First-principles data

Crystal  System  Method  Remark  Defect-induced initial-state ΔEB(C 1s) for one atom at a distance of 2.0 Å from the defect center [eV]  Defect-induced chemical shift of the carbon 1s binding energy (initial state, one atom, lower-valued of 2 environments at 2.1 Å from the defect centre) [eV]  Average initial-state C 1s BE shift due to the defect for the 2 atoms in the higher-valued of 2 groups 2.1 Å from its center [eV]  Initial-state Si 2p binding-energy shift caused by the defect, mean over 2 atoms 3.0 Å from the defect's centre, the 3rd highest in value of 3 sorts there [eV]  Defect-induced initial-state Si 2p core-level shift averaged over 2 atoms at 3.0 Å from the defect centre, 2nd highest of the 3 groups at that distance [eV]  Defect-induced Si 2p core-level binding energy shift (initial-state approximation, single atom at 3.0 Å from the defect centre, highest-valued of 3 groups there) [eV]
heterostructure of SiO2 on 4H-SiC with (11-20) substrate orientation  Si vacancy (charge -2; spin moment 2 μB; 5.3 Å into the 4H-SiC from the interface; nearest its centre are C at 2.0 Å, C at 2.1 Å and C at 2.1 Å) in a stack  PBEsol on HSE06 geometries  atoms' shifts narrowly missed their lab check; one small model of the interface  -1.71  -2.05  -0.82  -1.06  -0.98  -0.87